Compound	Space group	Case	Functional	Remark	Result
HfZr₃P₄	#156	neutral V_P (site 3 of 4), 32-atom cell, from the pure elements	OFR2	doubtful: it includes the strain energy of another functional's geometry	defect formation energy 4.10 eV
CaPtZn₂ (11-20)	#160	8.7 Å film	MVS	-	electronic DOS in a window of about ±0.2 eV centered on the Fermi energy 0.474 states/eV per atom